Computed values

Task: estimate the HSE result for Ba₄F₁₀Rb in I4/mmm.
Answer: calculated electronic band gap 0.0 eV

Q: What does r²SCAN give for Au₅Sc₃ in P6̄2m?
A: The Fermi-level DOS including spin-orbit effects is 0.49 per eV per atom.